[PET-MAD-S 1.6 (machine-learned potential)] Ag2B2SSe3(100) slab [C2, monoclinic], slab thickness = 4.5 Å: surface energy γ = 0.6 J/m^2
[SOGGA] Ni2AuCuSn4 [P-3m1]: DOS within ~0.4 eV of EF = 0.449 states/eV per atom
[HSE06] Co5Nb(100) slab [Cmmm, orthorhombic], slab thickness = 7.1 Å: total magnetic moment per atom = 1.3 Bohr magnetons per atom
[r²SCAN0] stannite Cu2ZnGeSe4 [I-42m]: calculated electronic gap between occupied and empty levels = 1.661 eV
[HSE06] wurtzite-stannite ZnAg2GeS4(110) slab, slab thickness = 10.2 Å: mean nearest-neighbour distance = 2.301 Å, film thickness (nucleus to nucleus) = 9.292 Å, shortest nearest-neighbor distance = 2.172 Å
[PBEsol+D3(BJ)] Ga7PSb6 [P1, triclinic], V_{Ga}^× defect (site 6 of 7), pure-element reservoirs, 28-atom supercell (remark: doubtful: it includes the strain energy of another functional's geometry): energy of formation = 2.1 eV
[LDA] BaIrAs2 [Cmcm] (remark: doubtful: it includes the strain energy of another functional's geometry): heat of formation = -0.8 eV atom⁻¹
[HSE06] Ge2Sb4SeTe7 [Pm, monoclinic], Se_{Sb}^× defect (site 1 of 4), pure-element reservoirs, 28-atom supercell (remark: doubtful: it includes the strain energy of another functional's geometry): energy of formation = 0.9 eV
[optB88-vdW] BiTl5Se4(010) slab [C2/m, monoclinic], slab thickness = 8.6 Å (remark: doubtful: it includes the strain energy of another functional's geometry): surface energy γ = 0.4 J/m^2
[r²SCAN+rVV10] Bi3Te2S [P-3m1], Pt substituting for Bi (next to 3 S), 1 in 18: cell length a = 4.291 Å, lattice constant c = 23.52 Å, mean distance between the dopant and its 3 nearest neighbours = 2.452 Å, volumetric strain based on volume per atom = -2.638 %
[r²SCAN+rVV10] Al5CuCo2Ru2(101) slab [P4/mmm, tetragonal], slab thickness = 11.6 Å: total magnetic moment per atom = 0.2 Bohr magnetons per atom
[HSE06] Ni3PtSc4(11-20) slab [R-3m, rhombohedral], slab thickness = 4.5 Å (remark: doubtful): DOS within ~0.2 eV of EF = 0.609 states/eV per atom
[r²SCAN] Al5Ir [I4/mcm, tetragonal]: cell length a = 6.418 Å, lattice constant c = 9.661 Å
[PBEsol] Li2Cu2TeO6 [C2/m], neutral Cu-on-Li antisite, 33-atom cell: calculated maximum bandgap in the neighbourhood of the Fermi energy = 0.376 eV, calculated electronic gap between occupied and empty levels = 0.136 eV
[r²SCAN] AgP2VS6, v_{S}^× defect (site 1 of 3) in a sheet, 20-atom host supercell (remark: not the ground state): DOS within ~0.4 eV of EF = 0.181 states/eV per atom, degree of spin polarisation around EF = 72.80 %, total magnetization of the cell = 4 μB, maximum local spin moment = 1.887 μB
[PBEsol] V3Ru2Fe2 [R-3m], (0001) surface, 11.8 Å film (remark: doubtful): surface energy γ = 3.1 J/m^2
[r²SCAN] BeO [P63/m], (0001) surface, 8.3 Å film: calculated direct gap Eg,dir = 6.721 eV; vs experiment: bulk BeO (P63mc): band gap 10.6 eV
[r²SCAN+SOC] Pd2YSi [P63/mmc, hexagonal], V_{Si}^× defect, 32-atom host supercell: DOS within ~0.4 eV of EF = 0.506 states/eV per atom
[HISS] Ag2KPSe4(100) slab [I-42m, tetragonal], slab thickness = 3.4 Å: electron affinity χ = 3.0 eV
[HSE06] Ga3In2P5 [Imm2, orthorhombic]: mean atomic volume = 22 Å^3/atom
[M06-SX] Cr5KSe8 [C2/m, monoclinic], V_{Cr}^× defect (site 2 of 3), 28-atom host supercell (remark: doubtful): calculated electronic gap between occupied and empty levels = 0.000 eV, total magnetization of the cell = 24 μB
[r²SCAN] Ru2Te3 [R-3, rhombohedral]: DOS within ~0.4 eV of EF = 0.703 states/eV per atom, stiffness matrix element C11 = 110.3 GPa, stiffness matrix element C12 = 81.45 GPa, stiffness matrix element C13 = 42.84 GPa, stiffness matrix element C33 = 109.0 GPa, stiffness matrix element C44 = 16.43 GPa
[MVS] Al2S3 [R-3, rhombohedral], Ge_{Al} defect (site 2 of 3), 1/16 substitution: total magnetization of the cell = 0.992 μB, maximum local spin moment = 0.293 μB
[HSE06] HfTiNiSi2 [Pmc21]: longitudinal sound velocity vl (polycrystalline) = 6.358 km/s, vt (polycrystal) = 3.703 km/s, elastic Debye temperature θD = 500.2 K
[AM05] Hf5N4 [R-3m, rhombohedral]: DOS within ~0.4 eV of EF = 0.422 states/eV per atom
[HSE06] Al3Ga4AsSb6 [P1, triclinic], As_{Al}^× defect (site 1 of 3), 42-atom host supercell (remark: doubtful): total magnetization of the cell = 0.500 μB, maximum local spin moment = 0.047 μB
[HSE06] benitoite-type BaSi4O9, Ir_{Si} defect (4-fold site), 1/8 substitution: calculated maximum bandgap in the neighbourhood of the Fermi energy = 2.396 eV, calculated electronic gap between occupied and empty levels = 2.396 eV, total magnetization of the cell = 1 μB, maximum local spin moment = 0.436 μB
[r²SCAN+rVV10] Ca2AgCu2 [C2/c]: DOS within ~0.2 eV of EF = 0.415 states/eV per atom
[HSE12] KBr3 [P-1], (010) surface, 12.3 Å film: calculated E_gap = 2.0 eV
[HSE06] HgCd2MgSe4 [Pmm2, orthorhombic], Cl_{Se} defect (next to 2 Cd and 2 Hg), 1/16 substitution: calculated maximum bandgap in the neighbourhood of the Fermi energy = 1.451 eV, calculated electronic gap between occupied and empty levels = 0.000 eV
[CHGNet 0.3.0 (machine-learned potential)] V(001) slab [Pm-3n, cubic], slab thickness = 11.2 Å: surface energy γ = 2.2 J/m^2; vs experiment: V (bcc, Im-3m): mean surface energy 2.5 J/m²
[r²SCAN] Zn3CuSc3Si2 [P31m, trigonal]: DOS within ~0.4 eV of EF = 0.282 states/eV per atom